* LuPaO4 (P4/mmm, No. 123): r²SCAN electron effective mass m* 1.60 m_0